{"compound": "pyrochlore La2Hf2O7", "method": "r²SCAN", "static dielectric constant": 26.7, "expt.": "La2Hf2O7 (pyrochlore, Fd-3m): static permittivity = 22 (298 K, approximate, 25 nm epitaxial film on Si(001), high frequency, C-V accumulation capacitance)"}
{"compound": "Ga8SbP7", "space_group": "F-43m", "system": "(311) surface", "method": "r²SCAN", "surface energy [J/m2]": 0.95}
{"compound": "Zr2Au", "space_group": "I4/mmm", "method": "r²SCAN, from the Fermi surface", "mean plasma frequency [eV]": 3.66}
{"compound": "HoAsO4", "space_group": "I41/amd", "method": "HSE", "remark": "4f levels left out", "calculated least direct gap [eV]": 6.13}
{"compound": "PaTaO5", "space_group": "C2/c", "method": "HSE", "calculated band gap [eV]": 4.43}
{"compound": "Y4As3", "space_group": "R-3m", "method": "r²SCAN", "phonon-limited resistivity at 300 K along the best direction in r2SCAN, with any correction for spin-orbit coupling [μΩ cm]": 35.63}
{"compound": "NaMnAs", "space_group": "P4/nmm", "method": "r²SCAN+DMFT at 600 K with no U on the anions and a fixed double counting", "remark": "as a metal, which may be false", "paramagnet's gap in DMFT's optics [eV]": 0.0, "reflectance at 5000 nm by DMFT [%]": 53, "solar absorptance of a flat surface by DMFT [%]": 64.7}
{"compound": "GdCrO3", "space_group": "Pnma", "system": "gap: own, wavelength: 193, period: 100, width: 30, height: 150", "method": "r²SCAN, with independent particles", "film's refractive index n at 193 nm": 2.21, "film's extinction coefficient k at 193 nm": 1.01}
{"compound": "andalusite (Al2SiO5)", "method": "Boltzmann equation in r²SCAN", "share of the lattice thermal conductivity that is tunnelling between modes at 300 K by the Boltzmann equation in r2SCAN [%]": 6.92, "ratio of the best direction's lattice thermal conductivity to the worst's at 300 K by the Boltzmann equation in r2SCAN": 1.95, "lattice thermal conductivity in its worst direction at 300 K by the Boltzmann equation in r2SCAN [W/(m K)]": 7.53, "mean width of the phonons, as a share of their frequency, in r2SCAN at 300 K [%]": 1.8, "mean lattice thermal conductivity in r2SCAN at 300 K [W/(m K)]": 11.74, "expt.": "thermal conductivity = 11 W/(m K) (andalusite, 273 K)"}
{"compound": "Tb4Zn3Al", "space_group": "Pmmm", "method": "r²SCAN", "redness a* less yellowness b*": 0.4}
{"compound": "ZrTaSi", "space_group": "I4/mmm", "method": "r²SCAN", "shear modulus [GPa]": 74, "Young's modulus [GPa]": 192}
{"compound": "Hg3In4S", "space_group": "R-3m", "method": "r²SCAN+rVV10", "magnetic moment [μB/atom]": 0.00}
{"compound": "LaNi2P2", "space_group": "I4/mmm", "method": "PBEsol, quasi-harmonic to first order", "mean linear thermal expansion at 300 K by PBEsol [10⁻⁶/K]": 14.9, "mean linear thermal expansion from 300 to 1000 K by PBEsol [10⁻⁶/K]": 15.9, "mean Grüneisen parameter at 300 K by PBEsol": 2.232, "thermal pressure coefficient at 300 K by PBEsol [MPa/K]": 5.72}
{"compound": "cubic TiO", "method": "GGA-PBEsol", "bulk modulus [GPa]": 250}
{"compound": "LaOsGe3", "space_group": "I4mm", "method": "r²SCAN", "shear modulus [GPa]": 55, "Young's modulus [GPa]": 141}
{"compound": "Ba2CaWO6", "space_group": "I4/m", "method": "r²SCAN", "lattice thermal conductivity in its best direction at 300 K by the Boltzmann equation in r2SCAN [W/(m K)]": 1.42}